At the r2SCAN+D3(BJ) level, Zr6Al3CN2 (C2/m, monoclinic) shows a heat of formation of -1.06 eV atom⁻¹.

At the PET-OMat-S (machine-learned potential) level, ScPt2Sn (P4/mmm, tetragonal) shows a heat of formation of -0.82 eV atom⁻¹.

At the rVV10 level, ordered Ga0.2In0.8As0.6Sb0.4 (R3m, rhombohedral) (remark: doubtful: it includes the strain energy of another functional's geometry) shows a heat of formation of -0.13 eV atom⁻¹.

According to DFT (PBEsol), ScSnO2 (R-3m) has a heat of formation of -2.53 eV atom⁻¹.

At the PET-MAD-S 1.6 (machine-learned potential) level, ordered Cs0.5Rb0.5AuClF2 (Cm, monoclinic) shows a heat of formation of -1.71 eV atom⁻¹.

According to r2SCAN meta-GGA, Rb3LuBr4Cl2 (P-1, triclinic) has a heat of formation of -2.26 eV atom⁻¹.

According to MS1, Sc3Zn2Ge (P-3m1, trigonal) has a heat of formation of -0.54 eV atom⁻¹.

According to r2SCAN meta-GGA, AgAlO2 (P63/mmc, hexagonal) has a heat of formation of -2.23 eV atom⁻¹.